Simulation summary

When interstitial Pd in 4H-SiC (P63mc) is calculated with r2SCAN with HSE06 band edges (remark: a lower state may be missing; less sure for a partly filled d or f shell; the host's gap may be too narrow), the transition level above valence band (+2/+1) is 0.35 eV, the transition level below conduction band (+2/+1) is 2.79 eV, the transition level above valence band (+1/0) is 1.11 eV and the transition level below conduction band (+1/0) is 2.03 eV.
We ran HSE06 hybrid DFT on substitutional cobalt on the hafnium site in monoclinic hafnia (total magnetic moment 4 μB for q = -1 and 3 μB for q = -2) and found that its transition level above valence band (-1/-2) is 2.18 eV and its transition level below conduction band (-1/-2) is 3.54 eV.